First-principles data

Calculations on the P_C defect in carborundum (#119) (+1% (001) epitaxial strain, dopant fraction 1/16) with PW91 (remark: doubtful) yield a total spin moment per cell of 0.337 μ_B and a largest single-site spin moment (m_max) of 0.005 μ_B.

Calculations on the neutral V_Si defect (site 5 of 7) in ordered Ge0.125Si0.875 (#6) (32-atom supercell) with SCAN (remark: doubtful: the moment doesn't fit the electron count, so bands are partly filled on this k-mesh) yield a total spin moment per cell of 0.815 μ_B and a largest single-site spin moment (m_max) of 0.073 μ_B.

With DFT (PBE), we obtain for P substituting for Se in a sheet of WSeTe (1 in 12) a total spin moment per cell of 1 μ_B and a largest single-site spin moment (m_max) of 0.141 μ_B.

With DFT (r2SCAN), we obtain for the As_Se defect in Hg3SeTe2 (#119) (1 in every 5 substituted) (remark: doubtful) a total spin moment per cell of 0.498 μ_B and a largest single-site spin moment (m_max) of 0.064 μ_B.

With WC, we obtain for Pb substituting for Li in LiH (Fm-3m) (1 in 27) (remark: doubtful) a total spin moment per cell of 0.000 μ_B and a largest single-site spin moment (m_max) of 0.000 μ_B.

With DFT (PBE), we obtain for Cu substituting for Mn in rhodochrosite (MnCO3) (R-3c) (1 in 8) a total spin moment per cell of 4 μ_B and a largest single-site spin moment (m_max) of 4.490 μ_B.

Calculations on the neutral Ga_i defect in Cu2ScGaO4 (copper scandium gallium oxide) (#164) (32-atom supercell) with DFT (PBE) (remark: doubtful) yield a total spin moment per cell of 0.117 μ_B and a largest single-site spin moment (m_max) of 0.023 μ_B.

With DFT (PBEsol), we obtain for the F_O defect in SiGeN2O (#4) (16.7% F doping) a total spin moment per cell of 1 μ_B.

Calculations on the In_Ge defect in Ge2SiN4 (#122) (25% In doping) with DFT (PBEsol) yield a total spin moment per cell of 1 μ_B and a largest single-site spin moment (m_max) of 0.136 μ_B.

Calculations on the neutral V_B defect in BNbO4 (#141) (36-atom supercell) with DFT (PBEsol) (remark: doubtful: the moment doesn't fit the electron count, so bands are partly filled on this k-mesh) yield a total spin moment per cell of 2.846 μ_B and a largest single-site spin moment (m_max) of 0.481 μ_B.

With DFT (PBEsol), we obtain for the neutral V_O defect (6-fold site) in barium calcium tungsten oxide (#87) (30-atom supercell) (remark: doubtful) a total spin moment per cell of 0.308 μ_B and a largest single-site spin moment (m_max) of 0.028 μ_B.

Calculations on the neutral V_P defect in marcasite-type ruthenium diphosphide (24-atom supercell) with DFT (PBE) (remark: doubtful) yield a total spin moment per cell of 0.316 μ_B and a largest single-site spin moment (m_max) of 0.040 μ_B.

With DFT (PBE), we obtain for the In_Sn defect in tin difluoride (#92) (1 in every 8 substituted) a total spin moment per cell of 1 μ_B and a largest single-site spin moment (m_max) of 0.429 μ_B.

Calculations on the neutral V_Ag defect in Ag2CdO4 (silver cadmium oxide) (#141) (28-atom supercell) with DFT (PBE) (remark: doubtful) yield a total spin moment per cell of 2.999 μ_B.

With hybrid DFT (HSE06), we obtain for the Nb_W defect in a sheet of tungsten(IV) selenide (25% Nb doping) (remark: doubtful) a total spin moment per cell of 0.333 μ_B and a largest single-site spin moment (m_max) of 0.100 μ_B.

Calculations on the neutral As_In defect in InGaPAs (#156) (36-atom supercell) with DFT (PBE) (remark: doubtful) yield a total spin moment per cell of 0.248 μ_B and a largest single-site spin moment (m_max) of 0.041 μ_B.

Calculations on the Bi_Se defect in ordered SnS1.5Se0.5 (#166) (1 in every 4 substituted) with DFT (PBE) (remark: doubtful) yield a total spin moment per cell of 0.009 μ_B and a largest single-site spin moment (m_max) of 0.002 μ_B.

With r2SCAN+rVV10, we obtain for Fe substituting for Ti in Ba2TiSnO6 (Pmm2) (1 in 4) a total spin moment per cell of 4 μ_B and a largest single-site spin moment (m_max) of 2.980 μ_B.

Calculations on F substituting for O (site 2 of 4) in CdZnW2O8 (P2) (12.5% F) with TPSS yield a total spin moment per cell of 0.996 μ_B and a largest single-site spin moment (m_max) of 0.650 μ_B.

With LAK, we obtain for the neutral H_i defect in boron nitride (#36) (32-atom simulation cell, +1.6% equibiaxial strain parallel to (11-20)) a total spin moment per cell of 1 μ_B and a largest single-site spin moment (m_max) of 0.369 μ_B.

With PBE+D3, we obtain for Cl substituting for Te (site 2 of 4) in InGa3Te4 (P3m1) (25% Cl) (remark: doubtful: the moment doesn't fit the electron count, so bands are partly filled on this k-mesh) a total spin moment per cell of 0.719 μ_B and a largest single-site spin moment (m_max) of 0.290 μ_B.

Calculations on a neutral Al vacancy (site 2 of 2) in defect chalcopyrite CdAl2S4 (I-4) (35-atom cell) with DFT (PBE) yield a total spin moment per cell of 3 μ_B and a largest single-site spin moment (m_max) of 0.585 μ_B.

Calculations on the Br_Se defect (site 3 of 4) in MoSSe (#156) (8.33% Br doping) with DFT (PBEsol) (remark: doubtful) yield a total spin moment per cell of 0.000 μ_B and a largest single-site spin moment (m_max) of 0.000 μ_B.

Calculations on the neutral V_Bi defect (site 2 of 2) in GeBi4Te7 (#164) (36-atom supercell) with rev-vdW-DF2 (remark: doubtful: the moment doesn't fit the electron count, so bands are partly filled on this k-mesh) yield a total spin moment per cell of 1.376 μ_B and a largest single-site spin moment (m_max) of 0.169 μ_B.

With vdW-DF-C09, we obtain for a neutral F interstitial in CdZn2Te3 (P3m1) (24-atom cell) (remark: doubtful) a total spin moment per cell of 0.066 μ_B and a largest single-site spin moment (m_max) of 0.014 μ_B.

Calculations on the Nb_W defect in monoclinic zinc tungsten oxide (1 in every 4 substituted) with optB88-vdW yield a total spin moment per cell of 0.962 μ_B and a largest single-site spin moment (m_max) of 0.097 μ_B.

Calculations on a neutral N vacancy (site 6 of 8) in In3Al5N8 (Pm) (32-atom cell) with DFT (PBE) (remark: doubtful) yield a total spin moment per cell of 0.000 μ_B and a largest single-site spin moment (m_max) of 0.000 μ_B.

Calculations on the Cu_Mg defect in ordered Mg0.25Zn0.75O (#156) (1 in every 4 substituted) with DFT (PBEsol) yield a total spin moment per cell of 0.999 μ_B and a largest single-site spin moment (m_max) of 0.579 μ_B.

With mBJ, we obtain for the As_S defect in sodium bismuth disulfide (#166) (1 in every 14 substituted) a total spin moment per cell of 1 μ_B and a largest single-site spin moment (m_max) of 0.239 μ_B.

Calculations on the Mg_Na defect (site 1 of 3) in Na4TiP2O9 (#67) (1 in every 8 substituted) with DFT (PBEsol) yield a total spin moment per cell of 1 μ_B and a largest single-site spin moment (m_max) of 0.377 μ_B.

Calculations on a neutral Ni interstitial in Cs2NiO2 (I4/mmm) (25-atom cell) with DFT (PBEsol) yield a total spin moment per cell of 10 μ_B and a largest single-site spin moment (m_max) of 1.326 μ_B.

Calculations on the Si_B defect (site 1 of 2) in GaB2As3 (#156) (1 in every 8 substituted) with PBE0 (remark: doubtful) yield a total spin moment per cell of 0.499 μ_B and a largest single-site spin moment (m_max) of 0.025 μ_B.